Calculated properties

AgAuF4 (I4/mcm), at 300 K by r2SCAN → median free path (heat carriers) 8.5 nm, median speed (heat carriers) 1.4 km/s, median lifetime (heat carriers) 4.6 ps
Cr2 S4 V1 (No. 12), at 600 K by r2SCAN → median free path (heat carriers) 30 nm, median speed (heat carriers) 3.5 km/s, median lifetime (heat carriers) 7.8 ps
As1 Cl2 Pr3 S5 (No. 9), at 300 K by r2SCAN → median free path (heat carriers) 28 nm, median speed (heat carriers) 2.3 km/s, median lifetime (heat carriers) 11 ps
Br2 Nb1 S2 (No. 2), at 600 K by r²SCAN+rVV10 → median free path (heat carriers) 21 nm, median speed (heat carriers) 2.4 km/s, median lifetime (heat carriers) 7.6 ps
orthorhombic magnesium silicon nitride, at 300 K by r2SCAN → median free path (heat carriers) 220 nm, median speed (heat carriers) 5.7 km/s, median lifetime (heat carriers) 35 ps
Ba2SrCaTe4 (P2/m), at 300 K by r²SCAN+rVV10 → median free path (heat carriers) 29 nm, median speed (heat carriers) 1.6 km/s, median lifetime (heat carriers) 16 ps
RuS2 (Pnnm), at 300 K by r2SCAN → median free path (heat carriers) 88 nm, median speed (heat carriers) 4.0 km/s, median lifetime (heat carriers) 20 ps
Mn1 Te4 Zn3 (No. 215), at 300 K by r²SCAN+rVV10 → median free path (heat carriers) 260 nm, median speed (heat carriers) 1.9 km/s, median lifetime (heat carriers) 140 ps